At the rev-vdW-DF2 level, neutral antisite molybdenum on the tungsten sublattice (Mo(W)) in a sheet of tungsten molybdenum sulfide (WMo₂S₆) (relative to the pure elements, supercell of 36 atoms) (remark: doubtful: it includes the strain energy of another functional's geometry) shows a formation energy of -0.1 eV.
At the DFT (PBEsol) level, the (010) surface of VWSi4 [Cmmm] (15.6 Å film) shows a surface formation energy of 2.6 J/m².
At the DFT (PBE) level, yttrium scandium nitride (YSc₂N₃) [Pmmm] shows a V/N of 13 Å³ per atom.
At the rev-vdW-DF2 level, the (110) facet of zinc-blende Sn₀.₅Ge₀.₅ (hydrogen-terminated film, 8.8 Å thick) shows a VBM depth below vacuum of 4.7 eV.
At the DFT (PBE) level, a neutral S-on-Re antisite in ReSTe [No. 119] (24-atom cell, from the pure elements) shows a formation energy of 2.9 eV.
At the MACE-MPA-0 (machine-learned potential) level, a neutral native barium interstitial (Baᵢ) in barium iridium oxide (Ba₂IrO₄) [I4/mmm] (relative to the pure elements, supercell of 35 atoms) shows a formation energy of 2.0 eV.
According to DFT (PBEsol), an ultrathin sheet of ordered Mg₀.₅Zn₀.₅Br₀.₅Cl₁.₅ has a VBM depth below vacuum of 7.4 eV.
At the DFT (PBE) level, the (112̄0) facet of cadmium zinc telluride (Cd₂ZnTe₃) [P3m1] (slab thickness = 4.6 Å) shows a VBM depth below vacuum of 5.4 eV.
At the DFT (PBE) level, ordered Ga₀.₂Al₀.₈As [R3m] shows a lowest zone-centre optic mode frequency (negative when imaginary) of 47.03 cm-1.
According to DFT (PBE), neutral fluorine in an interstitial position (Fᵢ) in scandium indium niobium oxide (ScInNb₂O₈) [P2] (relative to the pure elements, supercell of 24 atoms) (remark: doubtful: it includes the strain energy of another functional's geometry) has a formation energy of 0.8 eV.
At the r2SCAN meta-GGA level, ordered Ta₀.₅Nb₀.₅MoP₂ [Amm2] shows an average DOS within approximately ±0.4 eV of the Fermi level of 0.419 states/eV per atom.
According to DFT-LDA, the (100) surface of ZrTiSi2 [Pmn21] (7.5 Å film) has an E_vac − E_F of 4.0 eV.
At the PBE+D3(BJ) level, an ultrathin sheet of NbSeTe [P6₃mc] (layer count 5) shows an average DOS within approximately ±0.2 eV of the Fermi level of 1.011 states/eV per atom.
At the DFT (PBE) level, NiRu2Al3 [P-3m1] shows a calculated energy gap of 0.0 eV.
According to DFT (PBE), the (010) facet of ordered PtGe₀.₅Si₀.₅ [Pmc2₁] (slab thickness = 12.2 Å) has a surface formation energy of 1.6 J/m².
According to DFT (PBE), a neutral Ge vacancy (next to 3 Ge and 1 Si) in GeSi3 [P21/m] (32-atom cell, Ge-rich) has a formation energy of 2.2 eV.